{"compound": "intermetallic WMnCoIr", "space_group": "Pmmm, #47", "method": "r²SCAN", "average Bader volume of W [Å3]": 13.9, "average Bader volume of Mn [Å3]": 10.0, "average Bader volume of Co [Å3]": 10.9, "average Bader volume of Ir [Å3]": 17.7}
{"compound": "CdSc3(BO3)4", "space_group": "R32, #155", "method": "r²SCAN", "NN B–O separation [Å]": 1.37, "NN Sc–O separation [Å]": 2.07, "NN Cd–O separation [Å]": 2.42}
{"compound": "Zr5Si2As", "space_group": "I4/mcm", "method": "r²SCAN", "average Zr Bader charge [e]": 1.07, "average Si Bader charge [e]": -1.75, "average As Bader charge [e]": -1.86}
{"compound": "platinum dibismuthide", "space_group": "Pbca, #61", "method": "r2SCAN+rVV10", "ħω_p [eV]": 2.58, "rms electron group velocity at EF [×10⁵ m/s]": 5.31, "interconnect figure of merit ρλ [×10⁻¹⁶ Ω m²]": 41.3, "ωp,min [eV]": 2.45, "highest plasma frequency ωp in any direction [eV]": 2.69, "ρλ product along the best axis [×10⁻¹⁶ Ω m²]": 38.9}
{"compound": "intermetallic ZrNbW4", "space_group": "F-43m, #216", "method": "r²SCAN", "Zr 4d partial density of states at the Fermi level per eV per Zr atom": 0.36, "Nb 4d partial density of states at the Fermi level per eV per Nb atom": 0.42, "W 5d partial density of states at the Fermi level per eV per W atom": 0.37}
{"compound": "Cu3ReBr2F6", "space_group": "C2/m, #12", "method": "r²SCAN", "computed band gap of the insulating spin channel [eV]": 1.89}
{"compound": "Cs2NaSb (cesium sodium antimonide)", "space_group": "P63/mmc, #194", "method": "r2SCAN+rVV10", "average Cs Bader charge [e]": 0.62, "average Na Bader charge [e]": 0.75, "average Sb Bader charge [e]": -2.00}
{"compound": "intermetallic CaTl3", "space_group": "Pm-3m, #221", "method": "r²SCAN", "enthalpy of formation [eV/atom]": -0.28}